Calculated properties

Within r2SCAN-D4//ωB97X-D3(BJ), the gas-phase dissociation PhEt → C8H9 (SMILES C[CH]c1ccccc1) + H (parent molecule: ethylbenzene) (remark: not checked against measurements) is found to have a bond dissociation energy at 0 K of 3.43 eV.

GeCl2I → GeCl2 + I (gas phase) was studied in ωB97M-V//ωB97X-D3(BJ) (remark: not checked against measurements), where its bond dissociation energy at 0 K equals 0.65 eV.

Within ωB97M-V//ωB97X-D3(BJ), WO(NH2)2 → W(NH2)2 + O (gas phase) (remark: not checked against measurements; a ground state's spin is unsure) is found to have a bond dissociation energy at 0 K of 8.00 eV.

the gas-phase dissociation AlMe2(O2CH) → AlMe(O2CH) + CH3 was studied in PBE0-D3(BJ)//ωB97X-D3(BJ) (remark: not checked against measurements), where its bond dissociation energy at 0 K equals 3.55 eV.

Within ωB97M-V//ωB97X-D3(BJ), the gas-phase dissociation IrCp(N2) → Ir(N2) + Cp (remark: not checked against measurements) is found to have a bond dissociation energy at 0 K of 3.46 eV.

the gas-phase dissociation HfCpBr → HfBr + Cp was studied in PBE0-D3(BJ)//ωB97X-D3(BJ) (remark: not checked against measurements; a ground state's spin is unsure), where its bond dissociation energy at 0 K equals 4.75 eV.

the gas-phase dissociation GaMe(NiPr2) → Ga(NiPr2) + CH3 was studied in r2SCAN-D4//ωB97X-D3(BJ) (remark: not checked against measurements), where its bond dissociation energy at 0 K equals 1.01 eV.

Within PBE0-D3(BJ)//ωB97X-D3(BJ), the gas-phase dissociation nBuNH2 → nPr + CH2NH2 (parent molecule: butylamine) (remark: not checked against measurements) is found to have a bond dissociation energy at 0 K of 3.28 eV.

SnHF2 → SnF2 + H (gas phase) was studied in B2GP-PLYP-D3(BJ)//ωB97X-D3(BJ) (remark: not checked against measurements), where its bond dissociation energy at 0 K equals 0.68 eV.

Within ωB97M-V//ωB97X-D3(BJ), the gas-phase dissociation GaCl3(SMe2) → GaCl2(SMe2) + Cl (remark: not checked against measurements) is found to have a bond dissociation energy at 0 K of 4.39 eV.

Within CCSD(T)//ωB97X-D3(BJ), the gas-phase dissociation MgH(OiPr) → Mg(OiPr) + H (remark: not checked against measurements) is found to have a bond dissociation energy at 0 K of 2.96 eV.

the loss of N2 from Rh(CO)(N2) to give Rh(CO) in the gas phase was studied in ωB97M-V//ωB97X-D3(BJ) (remark: not checked against measurements), where its bond dissociation energy at 0 K equals 0.72 eV.